Computed values

r2SCAN+rVV10 run on Cs2Ag2Cu2TaVTe8 (space group P21) finished: bulk modulus = 19 GPa
isotropic Eliashberg theory in r2SCAN run on rock-salt holmium monosulfide finished: superconducting temperature by isotropic Eliashberg theory = 3.6 K
DD-r2SCANH run on TbIn3F6 (space group R3) (remark: 4f levels left out) finished: calculated band gap = 4.0 eV
r2SCAN+DMFT at 600 K with no U on the anions and a fixed double counting run on Mn2HTe (space group P21), double counting: fixed, bands: r2scan, kelvin: 600, wavelength: 5000 finished: paramagnet's gap in DMFT's optics = 0.0 eV, reflectance at 5000 nm by DMFT = 64 %, absorption coefficient at 5000 nm by DMFT = 11.8 per μm, weight of the conductivity under 0.5 eV by DMFT, as a share of the bands' = 49 %, solar absorptance of a flat surface by DMFT = 62 %, daylight transmittance of a metal's 10 nm film by DMFT = 48 %
r2SCAN+rVV10 run on BiPtSbO6 (space group P312) finished: shear modulus = 63 GPa, Young's modulus = 167 GPa
r2SCAN+D4 run on Ga4V2O11 (space group R32) finished: calculated band gap = 3.2 eV
r2SCAN+U run on Ag2NiPdO4 (space group P2/m) finished: magnetic moment = 0.0 μB/atom
DFT-r2SCAN run on Ag2MgSnS4 (space group I-42m) finished: shear modulus = 15 GPa, Young's modulus = 41 GPa
DFT-HSE06 run on Zn2AlTaN4 (space group I-4) finished: formation energy = -0.8 eV/atom
r2SCAN+U run on Ca2Cu3O4Cl2 (space group I4/mmm) finished: shear modulus = 34 GPa, Young's modulus = 88 GPa
Meep, on r2SCAN with the gap of HSE06 run on Ti2FeNiAs2 (space group I-42d) finished: wire-grid extinction ratio at 365 nm = 45.2 dB, wire-grid transmittance at 365 nm = 61 %
DFT-r2SCAN run on Ni6SiO8 (space group Fm-3m), (100) surface plane finished: surface energy = 1.1 J/m2
DFT-r2SCAN run on Fe3Rh (space group Fm-3m) finished: density = 8.92 g/cm³, energy above competing phases = 23 meV/atom, cohesive energy = 5.00 eV/atom, states at Fermi level = 0.28 per eV per atom
the Boltzmann equation for a metal (on r2SCAN's electron-phonon coupling, with PBEsol's spin-orbit correction) run on Y3C12Sb2 (space group P-3m1), spin-orbit: if heavy finished: phonon-limited resistivity at 300 K in r2SCAN, with any correction for spin-orbit coupling = 20.13 μΩ cm, phonon-limited resistivity at 300 K along the best direction = 15.30 μΩ cm, ratio of the highest to the lowest resistivity by direction = 3.57, mean free path of electrons at 300 K in r2SCAN, with any correction for spin-orbit coupling = 12.7 nm, Drude lifetime of the electrons at 300 K in r2SCAN, with any correction for spin-orbit coupling = 16.8 fs, resistivity at 300 K of a square wire 8 nm wide in r2SCAN, with any correction for spin-orbit coupling = 33.0 μΩ cm
DFT-HSE06 run on Be5Si2N6 (space group C2) finished: calculated band gap = 4.1 eV
Meep, on r2SCAN+U with the gap of G0W0@r2SCAN run on RhVO4 (space group Pnc2), gap: G0W0, wavelength: 365, period: 100, width: 30, height: 150 finished: wire-grid extinction ratio at 365 nm = 13.5 dB, wire-grid transmittance at 365 nm = 72 %
DFT-r2SCAN run on AgNpO4 (space group P21/c) finished: magnetic moment = 0.0 μB/atom
DFT-r2SCAN run on CuGaSi2As4 (space group I-4) finished: magnetic moment = 0.0 μB/atom
DFT-r2SCAN run on BeAu2SiS4 (space group I222) finished: density = 5.56 g/cm³, energy above competing phases = 49 meV/atom, cohesive energy = 3.97 eV/atom
r2SCAN+rVV10 run on RbKPt (space group Pnma) finished: shear modulus = 8 GPa, Young's modulus = 22 GPa
DFT-r2SCAN run on Ni2AlSi3 (space group R3m) finished: formation energy = -0.5 eV/atom
r2SCAN+rVV10 run on V7SbO20 (space group P1) finished: static dielectric constant = 38
r2SCAN+U run on LiFe2Rh2IrO8 (space group P43212), (110) surface plane finished: surface energy = 1.5 J/m2
DFT-r2SCAN run on Ba6Pb10Zr5O16Se4S6 (space group I4/mmm) finished: volume = 21 Å³/atom